Relaxed structures from a DFT study of these cases:
- an S vacancy with added NH near the interface of amorphous Al2O3 on monolayer MoS2
- an S vacancy near the interface of amorphous Al2O3 on monolayer MoS2

They can include metastable forms and reference structures, such as a clean host or a free molecule. Learned potentials proposed many of the starting structures, and made any amorphous part.

A periodic cell (Al60H9Mo16NO94S31), relaxed in r2SCAN+rVV10:
211
Lattice="12.6898 0 0 0 10.9897 0 0 0 19.6064" pbc="T T T"
S 3.684 7.195 1.339
S 3.678 1.71 1.544
S 2.074 4.463 1.538
S 5.264 4.459 1.531
S 11.601 4.458 1.547
S 0.499 7.209 1.52
S 6.843 7.199 1.544
S 5.257 9.946 1.547
S 0.474 1.717 1.624
S 6.837 1.71 1.561
S 10.008 1.706 1.571
S 8.426 4.455 1.558
S 9.999 7.213 1.556
S 2.105 9.944 1.553
S 11.567 9.949 1.576
S 8.423 9.951 1.562
Mo 2.173 6.345 3.032
Mo 5.172 6.329 3.045
Mo 3.682 8.909 3.047
Mo 2.102 0.799 3.107
Mo 5.247 0.794 3.112
Mo 8.415 0.789 3.122
Mo 11.591 0.783 3.137
Mo 6.839 3.549 3.114
Mo 0.496 3.57 3.127
Mo 3.673 3.552 3.091
Mo 10.017 3.552 3.116
Mo 8.42 6.28 3.112
Mo 11.607 6.295 3.088
Mo 0.491 9.026 3.094
Mo 6.84 9.026 3.109
Mo 10.002 9.035 3.132
N 3.671 7.197 4.08
S 2.12 4.537 4.642
S 5.224 4.512 4.647
S 11.606 4.499 4.65
S 0.561 7.192 4.637
S 2.123 9.888 4.612
S 0.51 1.715 4.68
S 3.673 1.72 4.65
S 6.824 1.713 4.681
S 10.01 1.718 4.668
S 8.422 4.457 4.677
S 6.778 7.187 4.656
S 10.017 7.196 4.669
S 5.215 9.896 4.653
S 8.409 9.945 4.685
S 11.61 9.933 4.681
H 2.201 10.625 6.598
H 8.275 6.934 6.762
H 8.832 1.523 6.969
H 5.298 9.793 7.105
H 3.181 2.274 7.284
O 11.34 3.435 7.26
O 2.224 2.581 7.359
O 2.285 10.795 7.559
O 11.537 6.451 7.728
O 8.467 6.856 7.71
O 10.394 9.092 7.723
O 12.274 0.589 7.827
O 9.342 1.479 7.782
O 4.766 2.074 7.753
O 0.503 8.793 7.83
Al 11.088 1.941 8.016
O 6.675 4.538 8.008
O 3.867 4.842 8.015
O 1.009 5.292 8.024
O 5.303 9.986 8.06
Al 1.247 1.309 8.245
Al 11.953 4.742 8.161
Al 10.143 7.471 8.208
Al 0.55 7.033 8.255
O 2.675 7.604 8.252
Al 11.82 9.854 8.252
Al 5.253 3.649 8.374
Al 2.238 4.089 8.359
O 5.628 7.137 8.503
Al 2.092 9.254 8.465
Al 7.117 6.046 8.624
Al 5.373 0.736 8.661
Al 3.941 6.472 8.7
O 6.929 1.243 9.242
O 0.456 2.751 9.215
Al 5.699 8.698 9.31
Al 8.703 1.52 9.485
O 2.236 1.108 9.687
O 10.65 1.951 9.769
O 11.532 4.697 9.891
O 10.057 7.158 9.921
O 2.693 3.817 10.042
O 0.146 7.258 9.989
O 11.955 9.911 10.045
O 9.316 0.031 10.242
O 5.284 3.434 10.187
O 2.01 9.64 10.193
O 4.802 0.383 10.323
O 7.53 6.235 10.343
O 6.941 9.323 10.299
O 3.735 6.197 10.461
Al 1.689 2.518 10.61
O 4.565 8.662 10.643
O 8.108 2.692 10.708
Al 11.796 3.055 10.686
Al 11.474 6.275 10.75
Al 11.054 0.248 10.837
Al 3.075 0.115 10.86
Al 6.345 2.062 10.882
Al 0.476 8.78 10.927
Al 4.018 4.494 11.08
Al 8.219 10.101 11.199
O 12.462 1.206 11.378
Al 8.926 7.152 11.362
Al 3.417 7.623 11.534
Al 5.57 10.012 11.637
O 0.573 3.324 11.804
Al 6.813 5.655 11.837
O 9.193 8.829 11.912
O 7.004 0.257 11.959
O 2.564 1.676 12.084
O 10.618 3.444 12.1
O 10.189 6.139 12.103
O 1.743 7.914 12.063
Al 8.876 3.193 12.174
O 5.285 5.013 12.325
O 12.542 5.71 12.27
O 3.827 10.326 12.319
O 12.053 8.43 12.372
O 5.844 2.331 12.614
O 2.9 4.366 12.574
O 10.574 10.829 12.561
O 7.681 4.354 12.719
O 7.733 6.83 12.787
Al 0.69 1.628 12.859
Al 1.037 4.469 13.096
Al 10.971 4.907 13.116
Al 0.494 7.16 13.143
O 6.149 9.085 13.066
Al 10.582 9.132 13.135
O 8.785 1.821 13.246
O 4.036 7.195 13.181
Al 7.046 1.263 13.625
Al 3.202 2.726 13.598
O 1.339 0.057 13.665
Al 10.295 1.088 13.742
Al 6.037 3.839 13.749
Al 3.086 10.823 13.781
Al 3.492 5.619 13.91
O 11.983 1.581 14.1
O 1.472 2.876 14.122
Al 8.114 5.72 14.124
O 1.637 5.907 14.078
Al 4.921 8.427 14.092
O 12.208 4.375 14.346
O 9.633 4.753 14.319
O 4.289 3.909 14.513
O 9.45 8.624 14.526
O 3.736 1.268 14.569
O 12.145 7.146 14.685
O 6.828 2.612 14.833
O 6.551 5.267 14.808
Al 7.535 9.143 14.784
O 3.649 9.51 14.845
O 6.979 10.892 14.788
O 11.671 9.755 14.876
Al 0.239 10.957 15.037
O 9.779 0.455 15.255
Al 12.581 2.834 15.403
O 6.046 8.269 15.431
Al 0.015 5.642 15.716
O 3.772 6.032 15.654
O 8.454 6.542 15.75
Al 10.08 7.158 15.839
Al 12.553 8.373 15.987
Al 9.869 4.354 16.065
O 1.164 9.605 16.052
Al 10.045 9.831 16.073
O 0.512 1.276 16.237
Al 4.089 1.412 16.323
O 10.791 2.838 16.262
Al 4.267 4.433 16.39
O 10.975 5.69 16.421
Al 2.883 9.541 16.433
O 0.647 4.117 16.528
O 8.259 9.63 16.46
Al 6.967 2.753 16.603
Al 7.034 5.49 16.592
O 0.987 6.97 16.649
Al 7.069 0.025 16.65
Al 9.839 1.417 16.728
O 3.299 2.924 16.729
O 8.289 4.122 16.793
O 10.922 8.372 16.79
O 5.725 1.299 16.855
O 5.835 4.09 17.029
Al 2.712 6.653 16.952
O 3.017 0.187 17.136
Al 5.568 8.094 17.129
O 8.14 1.449 17.158
O 3.648 8.177 17.26
O 10.58 0.013 17.512
Al 1.984 3.746 17.578
O 6.281 6.661 17.643
Al 1.388 0.777 17.66
O 5.945 9.788 17.658
O 2.963 5.159 17.834
H 11.351 10.841 18.089
H 5.44 10.206 18.366
O 1.55 2.335 18.569
O 0.384 10.713 18.565
H 0.662 10.194 19.323
H 1.047 2.325 19.412

A periodic cell (Al60H9Mo16NO94S31, charge +1, net moment 1 μB), relaxed in r2SCAN+rVV10:
211
Lattice="12.6898 0 0 0 10.9897 0 0 0 19.6064" pbc="T T T"
S 3.624 7.172 1.327
S 3.619 1.676 1.53
S 6.783 1.687 1.544
S 2.018 4.425 1.542
S 5.199 4.424 1.519
S 8.367 4.434 1.541
S 11.55 4.434 1.538
S 0.438 7.185 1.505
S 6.791 7.179 1.526
S 9.946 7.193 1.54
S 2.041 9.919 1.534
S 5.208 9.923 1.529
S 8.374 9.933 1.539
S 0.416 1.696 1.613
S 9.954 1.69 1.553
S 11.51 9.934 1.554
Mo 2.103 6.31 3.024
Mo 5.128 6.297 3.031
Mo 3.626 8.905 3.031
Mo 2.039 0.764 3.091
Mo 5.197 0.763 3.093
Mo 8.362 0.77 3.103
Mo 11.532 0.763 3.122
Mo 0.445 3.542 3.126
Mo 3.615 3.514 3.086
Mo 6.776 3.523 3.097
Mo 9.959 3.533 3.102
Mo 8.364 6.264 3.092
Mo 11.551 6.276 3.074
Mo 0.428 9.007 3.074
Mo 6.792 9.007 3.089
Mo 9.948 9.018 3.112
N 3.615 7.166 4.01
S 3.619 1.677 4.637
S 2.065 4.497 4.636
S 5.171 4.475 4.632
S 11.544 4.477 4.641
S 0.491 7.177 4.615
S 6.732 7.172 4.631
S 9.961 7.18 4.648
S 2.053 9.863 4.591
S 5.173 9.876 4.631
S 0.451 1.685 4.668
S 6.772 1.687 4.659
S 9.947 1.699 4.656
S 8.363 4.439 4.66
S 8.36 9.928 4.667
S 11.55 9.915 4.665
H 2.271 10.572 6.571
H 8.307 6.896 6.753
H 9.121 1.8 7.049
H 5.294 9.733 7.154
H 3.238 2.294 7.279
O 2.267 2.577 7.333
O 11.349 3.476 7.277
O 2.386 10.763 7.522
O 4.8 2.043 7.724
O 11.558 6.529 7.691
O 8.48 6.854 7.706
O 10.418 9.129 7.665
O 12.371 0.584 7.818
O 0.549 8.815 7.802
O 9.541 1.562 7.88
O 6.657 4.534 7.998
O 1.01 5.302 8.017
O 3.838 4.801 8.062
Al 11.938 4.835 8.102
O 5.314 9.949 8.1
Al 1.357 1.256 8.196
Al 11.329 2.024 8.182
Al 10.15 7.527 8.195
O 2.68 7.583 8.243
Al 11.852 9.866 8.223
Al 0.602 7.061 8.253
Al 5.245 3.624 8.376
Al 2.189 4.048 8.409
O 5.622 7.116 8.524
Al 2.136 9.248 8.466
Al 7.122 6.034 8.618
Al 5.405 0.715 8.657
Al 3.933 6.441 8.72
O 0.444 2.711 9.14
O 6.973 1.215 9.218
Al 5.728 8.666 9.356
Al 8.735 1.507 9.488
O 2.329 1.099 9.646
O 11.528 4.808 9.845
O 10.81 1.955 9.934
O 10.062 7.231 9.909
O 0.186 7.294 9.98
O 11.977 9.892 10.005
O 2.602 3.756 10.097
O 9.399 0.049 10.232
O 5.249 3.377 10.172
O 2.074 9.637 10.189
O 4.864 0.382 10.342
O 7.556 6.233 10.327
O 6.989 9.301 10.318
O 3.702 6.174 10.473
Al 1.584 2.385 10.616
O 8.121 2.686 10.695
Al 11.735 3.28 10.716
O 4.618 8.624 10.711
Al 11.2 0.276 10.848
Al 11.484 6.383 10.752
Al 3.126 0.125 10.876
Al 6.344 2.025 10.867
Al 0.519 8.821 10.921
Al 3.975 4.453 11.073
Al 8.28 10.128 11.173
O 0.119 0.958 11.368
Al 8.922 7.197 11.358
Al 3.434 7.592 11.567
Al 5.623 9.996 11.675
O 0.495 3.269 11.804
Al 6.817 5.657 11.811
O 9.215 8.861 11.932
O 7.052 0.243 11.966
O 2.607 1.672 12.102
O 10.584 3.547 12.095
O 10.208 6.221 12.102
O 1.765 7.927 12.082
Al 8.864 3.2 12.17
O 12.55 5.715 12.242
O 5.297 4.982 12.266
O 12.066 8.432 12.339
O 3.881 10.341 12.347
O 10.65 10.86 12.543
O 5.884 2.317 12.604
O 2.872 4.383 12.592
O 7.686 4.369 12.723
O 7.721 6.843 12.768
Al 0.749 1.559 12.898
Al 1.009 4.449 13.078
Al 10.957 4.986 13.129
Al 0.491 7.168 13.128
O 6.176 9.077 13.123
Al 10.613 9.154 13.134
O 8.817 1.835 13.25
O 4.035 7.164 13.24
Al 7.072 1.27 13.629
Al 3.207 2.721 13.582
Al 10.319 1.085 13.742
Al 6.067 3.845 13.701
O 1.401 0.046 13.762
Al 3.142 10.838 13.814
Al 3.416 5.62 13.957
O 12.005 1.578 14.084
O 1.479 2.874 14.111
Al 8.092 5.759 14.129
O 1.59 5.905 14.09
Al 4.92 8.422 14.124
O 12.195 4.377 14.322
O 9.628 4.823 14.324
O 4.322 3.904 14.463
O 9.46 8.648 14.527
O 3.757 1.298 14.605
O 12.112 7.149 14.658
O 6.847 2.635 14.826
O 6.531 5.282 14.816
Al 7.515 9.153 14.776
O 6.974 10.912 14.797
O 3.65 9.508 14.878
O 11.704 9.747 14.855
Al 0.252 10.958 15.08
O 9.795 0.442 15.246
Al 12.592 2.846 15.389
O 6.037 8.263 15.463
Al 0.036 5.653 15.689
O 3.666 5.918 15.753
O 8.442 6.582 15.751
Al 10.093 7.16 15.811
Al 12.546 8.375 15.972
Al 9.893 4.366 16.053
Al 10.025 9.822 16.074
O 0.501 1.299 16.249
O 10.796 2.841 16.232
Al 4.393 4.367 16.246
O 1.137 9.638 16.17
Al 4.085 1.446 16.364
O 10.991 5.699 16.415
O 0.669 4.127 16.49
Al 2.878 9.544 16.462
O 8.245 9.639 16.463
Al 7.005 2.769 16.596
Al 7.067 5.521 16.608
O 0.972 7.005 16.615
Al 7.065 0.038 16.653
Al 9.851 1.42 16.709
O 3.34 3.01 16.767
O 8.318 4.145 16.789
O 10.92 8.378 16.782
O 5.731 1.328 16.87
O 5.882 4.103 17.049
O 8.155 1.459 17.149
Al 2.662 6.634 17.067
O 3.014 0.209 17.161
Al 5.564 8.101 17.159
O 3.639 8.168 17.281
O 10.579 0.02 17.511
Al 1.983 3.819 17.604
Al 1.373 0.792 17.669
O 6.296 6.674 17.673
O 5.933 9.808 17.67
O 2.706 5.279 18.13
H 11.354 10.879 18.089
H 5.388 10.252 18.329
O 1.546 2.363 18.554
O 0.367 10.834 18.698
H 0.568 9.95 19.006
H 1.037 2.364 19.386

A periodic cell (Al60H9Mo16NO94S31, charge +1, net moment 1 μB), relaxed in r2SCAN+rVV10:
211
Lattice="12.6898 0 0 0 10.9897 0 0 0 19.6064" pbc="T T T"
S 3.751 6.995 1.415
S 3.739 1.508 1.55
S 5.331 4.249 1.539
S 0.557 6.999 1.52
S 6.92 6.999 1.543
S 2.161 9.753 1.533
S 5.333 9.758 1.534
S 0.546 1.522 1.642
S 6.91 1.515 1.573
S 10.08 1.512 1.586
S 2.145 4.253 1.563
S 8.497 4.254 1.578
S 11.673 4.253 1.572
S 10.072 7.009 1.57
S 8.499 9.761 1.565
S 11.636 9.758 1.573
Mo 2.2 6.121 3.041
Mo 3.751 8.775 3.04
Mo 2.167 0.583 3.112
Mo 5.315 0.587 3.111
Mo 8.486 0.594 3.134
Mo 11.66 0.585 3.146
Mo 3.741 3.348 3.106
Mo 10.087 3.35 3.137
Mo 6.898 3.352 3.126
Mo 5.283 6.107 3.053
Mo 8.483 6.088 3.122
Mo 11.678 6.097 3.107
Mo 0.562 8.828 3.079
Mo 6.905 8.834 3.1
Mo 10.074 8.839 3.133
Mo 0.575 3.37 3.156
N 3.742 7.002 4.138
S 0.626 7.008 4.633
S 2.184 9.675 4.603
S 5.29 9.705 4.643
S 0.584 1.507 4.685
S 3.741 1.509 4.659
S 6.887 1.511 4.682
S 10.078 1.511 4.687
S 2.195 4.336 4.655
S 5.295 4.307 4.657
S 8.485 4.262 4.688
S 11.674 4.29 4.663
S 6.848 7.004 4.651
S 10.084 7.005 4.67
S 8.477 9.745 4.683
S 11.684 9.729 4.676
H 3.732 7.001 5.157
H 1.886 10.637 6.565
H 8.29 7.034 6.77
H 9.125 2.361 7.213
H 3.231 2.38 7.286
O 2.251 2.68 7.305
O 11.325 3.603 7.325
O 2.271 10.94 7.398
O 10.523 9.214 7.627
O 4.702 2.089 7.748
O 11.624 6.658 7.673
O 8.49 6.951 7.714
O 12.336 0.698 7.803
O 0.734 8.959 7.828
O 9.472 1.783 7.901
O 6.62 4.611 7.996
O 1.045 5.401 8.028
O 3.823 4.838 8.089
Al 11.975 4.975 8.114
Al 1.347 1.354 8.17
Al 11.316 2.131 8.231
Al 10.2 7.621 8.182
Al 11.979 9.938 8.198
Al 0.754 7.208 8.276
O 2.716 7.624 8.258
Al 5.223 3.658 8.391
Al 2.157 4.094 8.445
Al 2.518 9.43 8.447
O 4.524 9.94 8.422
Al 7.097 6.127 8.612
O 5.587 7.184 8.577
Al 5.135 0.664 8.683
Al 3.927 6.462 8.764
O 6.801 1.136 9.111
O 0.471 2.807 9.11
Al 8.512 1.478 9.386
Al 5.509 8.779 9.371
O 2.339 1.153 9.626
O 11.538 4.923 9.847
O 10.075 7.312 9.89
O 10.903 2.007 9.989
O 0.227 7.38 9.982
O 11.994 9.961 9.982
O 9.347 0.121 10.148
O 2.565 3.802 10.139
O 5.209 3.438 10.182
O 6.876 9.405 10.234
O 2.151 9.7 10.21
O 7.573 6.252 10.314
O 4.831 0.6 10.491
O 3.652 6.214 10.513
Al 1.542 2.411 10.614
O 7.986 2.642 10.635
Al 11.688 3.41 10.734
Al 11.215 0.348 10.811
Al 11.505 6.51 10.756
Al 3.098 0.206 10.94
Al 6.167 1.979 10.859
O 4.639 8.61 10.893
Al 0.566 8.918 10.89
Al 3.94 4.497 11.096
Al 8.216 10.18 11.075
Al 8.897 7.229 11.317
O 0.192 0.932 11.372
Al 3.4 7.608 11.638
O 0.435 3.289 11.813
Al 6.797 5.682 11.786
O 9.141 8.916 11.85
Al 5.607 10.003 11.752
O 7.028 0.243 11.988
O 2.581 1.728 12.124
Al 8.784 3.196 12.075
O 10.489 3.645 12.055
O 10.211 6.33 12.102
O 1.741 8.002 12.132
O 12.538 5.766 12.237
O 5.276 5.024 12.271
O 12.026 8.475 12.288
O 3.881 10.405 12.415
O 10.629 10.903 12.491
O 5.837 2.345 12.623
O 2.831 4.44 12.626
O 7.664 4.392 12.697
O 7.699 6.873 12.74
Al 0.741 1.584 12.907
Al 10.536 9.182 13.029
Al 0.964 4.487 13.078
Al 10.903 5.05 13.112
Al 0.442 7.234 13.122
O 8.79 1.87 13.206
O 6.176 9.087 13.198
O 3.982 7.182 13.321
Al 7.048 1.312 13.622
Al 3.178 2.765 13.599
Al 10.29 1.117 13.704
Al 6.049 3.886 13.686
O 1.393 0.089 13.806
Al 3.13 10.88 13.874
Al 3.346 5.651 14.018
O 11.977 1.61 14.071
O 1.444 2.916 14.119
Al 8.058 5.82 14.119
O 1.523 5.938 14.136
Al 4.882 8.446 14.175
O 12.144 4.416 14.299
O 9.6 4.916 14.326
O 4.299 3.951 14.475
O 9.439 8.712 14.472
O 12.068 7.214 14.65
O 3.719 1.358 14.653
O 6.842 2.688 14.824
O 6.507 5.327 14.818
Al 7.458 9.204 14.761
O 6.922 10.97 14.806
O 3.62 9.543 14.936
O 11.69 9.809 14.887
Al 0.221 0.033 15.099
O 9.758 0.495 15.215
Al 12.562 2.9 15.374
O 5.998 8.3 15.511
Al 0.031 5.711 15.656
O 8.412 6.66 15.739
O 3.602 5.923 15.827
Al 10.085 7.199 15.769
Al 9.883 4.423 16.041
Al 12.509 8.441 15.973
Al 10.004 9.864 16.02
O 10.773 2.892 16.214
Al 4.406 4.394 16.239
O 0.469 1.363 16.261
O 1.098 9.713 16.251
Al 4.059 1.505 16.405
O 10.983 5.75 16.405
O 8.223 9.691 16.436
O 0.651 4.182 16.468
Al 2.846 9.588 16.515
Al 7.045 0.091 16.647
Al 7 2.827 16.59
Al 7.062 5.588 16.609
O 0.941 7.077 16.609
Al 9.828 1.47 16.675
O 3.332 3.083 16.82
O 8.312 4.209 16.788
O 10.874 8.422 16.768
O 5.713 1.386 16.89
O 8.141 1.512 17.144
O 5.883 4.159 17.063
Al 2.605 6.677 17.125
O 2.993 0.264 17.2
Al 5.542 8.149 17.202
O 3.607 8.206 17.339
O 10.562 0.076 17.478
Al 1.939 3.884 17.613
Al 1.333 0.828 17.675
O 6.291 6.723 17.707
O 5.923 9.863 17.695
H 11.301 10.949 18.095
O 2.555 5.358 18.236
H 5.355 10.335 18.314
O 1.492 2.412 18.554
H 0.452 9.917 18.783
O 0.396 10.874 18.783
H 1.011 2.419 19.397

A periodic cell (Al60H9Mo16NO94S31, charge +1, net moment 1 μB), relaxed in r2SCAN+rVV10:
211
Lattice="12.6898 0 0 0 10.9897 0 0 0 19.6064" pbc="T T T"
S 3.631 7.032 1.301
S 3.617 1.538 1.512
S 6.789 1.548 1.519
S 9.959 1.553 1.529
S 2.027 4.288 1.526
S 5.2 4.284 1.501
S 8.37 4.294 1.519
S 11.555 4.294 1.516
S 0.442 7.042 1.477
S 6.794 7.037 1.503
S 9.949 7.053 1.516
S 2.042 9.783 1.501
S 5.213 9.783 1.495
S 8.377 9.797 1.513
S 11.513 9.8 1.526
S 0.425 1.561 1.594
Mo 2.109 6.173 2.999
Mo 5.132 6.159 3.01
Mo 3.628 8.769 2.999
Mo 0.435 8.868 3.039
Mo 2.039 0.618 3.073
Mo 5.202 0.618 3.063
Mo 8.368 0.631 3.08
Mo 11.537 0.63 3.098
Mo 0.451 3.405 3.107
Mo 3.619 3.374 3.072
Mo 6.779 3.383 3.075
Mo 9.962 3.392 3.079
Mo 8.367 6.126 3.07
Mo 11.554 6.137 3.05
Mo 6.793 8.87 3.061
Mo 9.951 8.879 3.084
N 3.62 7.033 3.985
S 0.456 1.547 4.648
S 3.626 1.527 4.617
S 6.774 1.544 4.634
S 9.952 1.56 4.638
S 5.177 4.336 4.613
S 8.365 4.299 4.637
S 11.548 4.337 4.617
S 2.07 4.365 4.616
S 0.498 7.04 4.586
S 6.736 7.038 4.608
S 9.964 7.044 4.623
S 2.056 9.711 4.57
S 5.174 9.738 4.599
S 8.361 9.788 4.64
S 11.555 9.779 4.632
H 2.913 0.008 6.712
H 8.329 6.892 6.749
H 0.821 9.093 6.741
H 9.217 2.119 7.139
H 3.286 2.316 7.272
O 2.3 2.577 7.287
O 11.338 3.575 7.332
O 2.311 10.763 7.43
O 0.525 8.882 7.639
O 11.621 6.633 7.684
O 8.496 6.863 7.704
O 10.405 9.191 7.668
O 12.366 0.646 7.812
O 4.751 2.012 7.758
O 9.569 1.699 7.931
O 6.626 4.548 8.008
O 1.056 5.36 8.023
O 3.814 4.788 8.075
Al 11.968 4.949 8.1
Al 1.389 1.264 8.162
Al 11.396 2.125 8.247
Al 10.17 7.573 8.179
O 2.692 7.656 8.246
Al 11.821 9.96 8.215
Al 0.749 7.136 8.257
Al 5.222 3.612 8.383
Al 2.144 4.013 8.421
O 4.671 9.886 8.437
Al 7.11 6.058 8.61
O 5.598 7.13 8.571
Al 2.868 9.432 8.551
Al 5.258 0.637 8.711
Al 3.915 6.427 8.717
O 0.53 2.756 9.048
O 6.892 1.109 9.141
Al 8.598 1.47 9.413
Al 5.644 8.692 9.407
O 2.378 1.123 9.629
O 11.576 4.923 9.849
O 10.089 7.295 9.897
O 0.252 7.412 9.935
O 10.969 2.008 10.014
O 12.044 9.95 9.966
O 2.572 3.772 10.123
O 9.422 0.114 10.19
O 5.22 3.39 10.176
O 2.221 9.684 10.191
O 7.586 6.244 10.312
O 6.974 9.364 10.262
O 4.891 0.563 10.495
O 3.661 6.198 10.476
Al 1.548 2.38 10.598
O 8.039 2.64 10.647
Al 11.275 0.338 10.836
Al 11.679 3.437 10.772
Al 11.534 6.521 10.756
Al 6.226 1.976 10.871
O 4.695 8.588 10.882
Al 0.62 8.914 10.889
Al 3.149 0.236 10.971
Al 3.953 4.471 11.074
Al 8.291 10.17 11.118
Al 8.928 7.233 11.336
O 0.266 0.895 11.367
Al 3.452 7.579 11.626
O 0.45 3.268 11.799
Al 6.82 5.674 11.788
Al 5.651 9.996 11.765
O 9.21 8.907 11.895
O 7.075 0.227 12
O 2.625 1.722 12.117
Al 8.806 3.196 12.103
O 10.5 3.662 12.079
O 10.251 6.339 12.112
O 1.79 7.986 12.101
O 5.294 5.008 12.247
O 12.579 5.76 12.214
O 12.083 8.465 12.274
O 3.917 10.392 12.414
O 10.686 10.895 12.506
O 5.878 2.329 12.626
O 2.86 4.42 12.608
O 7.679 4.386 12.706
O 7.724 6.865 12.74
Al 0.774 1.573 12.908
Al 0.996 4.475 13.064
Al 10.928 5.068 13.132
Al 0.498 7.216 13.113
Al 10.618 9.177 13.09
O 8.821 1.859 13.217
O 6.204 9.072 13.204
O 4.026 7.165 13.306
Al 7.08 1.299 13.639
Al 3.208 2.753 13.6
Al 10.321 1.106 13.714
Al 6.071 3.874 13.694
O 1.427 0.08 13.794
Al 3.163 10.862 13.878
Al 3.386 5.633 14.003
O 12.004 1.611 14.056
O 1.471 2.906 14.106
Al 8.072 5.817 14.129
O 1.567 5.926 14.108
Al 4.914 8.425 14.182
O 12.175 4.413 14.29
O 9.615 4.916 14.331
O 4.321 3.94 14.473
O 9.463 8.683 14.501
O 3.751 1.342 14.648
O 12.117 7.195 14.628
O 6.867 2.677 14.828
O 6.52 5.32 14.811
Al 7.486 9.19 14.781
O 11.711 9.78 14.831
O 6.949 10.955 14.817
O 3.65 9.523 14.93
Al 0.254 10.985 15.087
O 9.786 0.476 15.217
Al 12.58 2.883 15.369
O 6.023 8.292 15.521
Al 0.045 5.695 15.658
O 3.634 5.924 15.803
O 8.412 6.647 15.755
Al 10.074 7.198 15.795
Al 9.894 4.412 16.045
Al 12.538 8.409 15.96
Al 10.02 9.854 16.043
O 0.483 1.337 16.242
O 10.788 2.88 16.203
O 1.124 9.676 16.191
Al 4.401 4.386 16.255
Al 4.077 1.484 16.408
O 10.994 5.747 16.395
O 0.663 4.163 16.463
Al 2.864 9.57 16.508
O 8.244 9.678 16.452
Al 7.015 2.809 16.597
Al 7.064 5.567 16.615
O 0.962 7.046 16.605
Al 7.061 0.075 16.665
Al 9.851 1.454 16.683
O 3.337 3.055 16.803
O 8.322 4.195 16.787
O 10.911 8.415 16.76
O 5.732 1.371 16.89
O 8.162 1.496 17.143
O 5.89 4.138 17.053
Al 2.633 6.662 17.11
O 2.996 0.246 17.186
Al 5.554 8.132 17.212
O 3.622 8.191 17.328
O 10.586 0.055 17.473
Al 1.952 3.86 17.611
Al 1.342 0.822 17.67
O 6.287 6.696 17.705
O 5.937 9.844 17.701
H 11.343 10.906 18.073
O 2.619 5.324 18.191
H 5.434 10.28 18.398
O 1.497 2.397 18.545
O 0.346 10.854 18.699
H 0.537 9.956 18.971
H 1.014 2.395 19.391
